Computed values

The reaction As2(g) → As2* (adsorption of a growth species) on clean GaAs(111)B-2×2 (1.66 nm² cell) was studied in HSE06-D3(BJ)//r2SCAN+rVV10 (remark: not checked against measurements; a bond of the slab itself opens), where its adsorbate binding energy E<sub>b</sub> (negative if bound) equals -1.58 eV. Within HSE06-D3//r2SCAN+rVV10, α-cristobalite SiO2(101) with 4.9 OCH3 per nm² and adsorbed AlCl3 (molecular adsorption, coverage 0.61 nm⁻²) (remark: not checked against measurements; at best metastable, as a reacted form is lower in r2SCAN+rVV10) is found to have an E<sub>ad</sub> referenced to 0.5 Al<sub>2</sub>Cl<sub>6</sub> of -0.92 eV.